With DD-r²SCAN, we obtain for the V<sub>O</sub>–Ga<sub>Hf</sub> pair in HfZrO<sub>4</sub> in Pc (chemically ordered alloy, most stable configuration at every charge state) (remark: not checked against measurements) a trap level E<sub>t</sub> − E<sub>v</sub> (2+/+) of 0.94 eV, a pressure derivative of the (+2/+1) level position above the valence-band maximum of -3 meV/GPa and a d[E<sub>C</sub> − ε(+2/+1)]/dP of 16 meV/GPa.